Simulation summary

Q: What does r²SCAN give for Ca₃Si₉B₃₆C in R3m?
A: The maximum thickness-extensional electromechanical coupling k_t² is 0.0 %, the piezoelectric charge coefficient d33 along the direction of its maximum is 0.0 pC/N, the maximum longitudinal piezoelectric stress coefficient is 0.01 C/m², the maximum effective transverse piezoelectric coefficient e31,f is 0.00 C/m², the maximum longitudinal piezoelectric voltage coefficient is 0.4 mV m/N and the maximum energy harvesting figure of merit e31,f²/ε is 0.0 GPa.

Q: What does r2SCAN+rVV10 give for CuZn₂GaTe₄ in I-42m?
A: The maximum thickness-extensional electromechanical coupling k_t² is 0.1 %, the piezoelectric charge coefficient d33 along the direction of its maximum is 1.09 pC/N, the maximum longitudinal piezoelectric stress coefficient is 0.08 C/m², the maximum effective transverse piezoelectric coefficient e31,f is 0.07 C/m², the maximum longitudinal piezoelectric voltage coefficient is 10.6 mV m/N and the maximum energy harvesting figure of merit e31,f²/ε is 0.0 GPa.